compound  symmetry  theory  mixing enthalpy with respect to Cc MgZn2O3 and Cc MgCd2O3 [meV per atom]
Mg2Zn3CdO6  P1  WC  11.29